Calculated properties

WMo3SSe7 (P3m1, #156), at 4.5 GPa by r²SCAN+D3(BJ) -> V/N 18.7 A^3/atom